Calculated properties

## wurtzite aluminium nitride, Al-site B next to the N vacancy, charge +2, spin 1/2, about Cs symmetry, nucleus: Al with 4 N at 1.88 to 1.98 Å, 3.09 Å from the atom with the most spin
r2SCAN on HSE06 geometries results
quadrupole coupling eQVzz/h of ²⁷Al: 4.31 MHz
net spin on the atom (in its Voronoi cell): 0.004 electrons

## α-Al2O3 in R-3c, Ge on Al's site next to Hf on Al's site, charge +1, spin 1/2, about C3 symmetry, nucleus: Al with 6 O at 1.83 to 1.98 Å, 3.4 Å from the atom with the most spin, mean of 3 alike
r2SCAN on HSE06 geometries results
remark: this charge is never the stable one
quadrupole coupling eQVzz/h of ²⁷Al: 2.75 MHz
net spin on the atom (in its Voronoi cell): 0.002 electrons